{"compound": "aqueous-phase [Pd(C6H5N3)(H2O)3]2+", "system": "square planar, singlet, ligand bound by 1 ring N, protonated at ring N; ligand, in any protonation state: benzotriazole", "method": "ωB97M-V/SMD//B3LYP-D4 with no outer waters", "Pd–N(ring) Wiberg bond index": 0.47, "lowest Wiberg index between palladium and an aqua ligand": 0.27, "max Wiberg BO for Pd–aqua bonds": 0.32}